{"formula": "GeMg2O6Ti", "sg": "R3", "case": "gallium dopant on a germanium site (Ga_{Ge}), 1 out of 4", "xc": "r2SCAN+rVV10", "M_tot per cell [μB]": 1, "largest local magnetic moment (spin contribution) [μB]": 0.111}
{"formula": "AlGaO3", "sg": "Cm", "case": "phosphorus dopant on an oxygen site (P_{O}) (next to 1 Al and 2 Ga), dopant: P, 8.33%", "xc": "PBEsol", "M_tot per cell [μB]": 1, "largest local magnetic moment (spin contribution) [μB]": 0.304}
{"formula": "SSeW", "case": "bismuth dopant on a selenium site (Bi_{Se}) in a sheet, dopant: Bi, 25%", "xc": "PBEsol", "remark": "doubtful: the moment doesn't fit the electron count, so bands are partly filled on this k-mesh", "M_tot per cell [μB]": 0.750, "largest local magnetic moment (spin contribution) [μB]": 0.081}
{"formula": "LiI", "sg": "P63mc", "case": "Te substituting for I, 1 in 18", "xc": "revPBE+D3(BJ)", "M_tot per cell [μB]": 1, "largest local magnetic moment (spin contribution) [μB]": 0.903}
{"formula": "α-N4Si3", "case": "carbon dopant on a nitrogen site (C_{N}) (site 2 of 4), 1 out of 16", "xc": "B3LYP", "remark": "doubtful", "M_tot per cell [μB]": 0.000, "largest local magnetic moment (spin contribution) [μB]": 0.000}
{"formula": "GeSi2", "sg": "P3m1", "case": "arsenic dopant on a silicon site (As_{Si}) (next to 4 Si), 1 out of 16", "xc": "SCAN", "remark": "doubtful: the moment doesn't fit the electron count, so bands are partly filled on this k-mesh", "M_tot per cell [μB]": 0.636, "largest local magnetic moment (spin contribution) [μB]": 0.031}
{"formula": "epsilon-GaSe", "case": "silicon dopant on a gallium site (Si_{Ga}) (site 2 of 2), 1 out of 16", "xc": "PBE+D3(BJ)", "remark": "doubtful", "M_tot per cell [μB]": 0.100, "largest local magnetic moment (spin contribution) [μB]": 0.009}
{"formula": "vacancy-ordered double perovskite Cl6Rb2Ti", "sg": "Fm-3m", "case": "tungsten dopant on a titanium site (W_{Ti}), 1 out of 4", "xc": "r2SCAN", "M_tot per cell [μB]": 2, "largest local magnetic moment (spin contribution) [μB]": 1.696}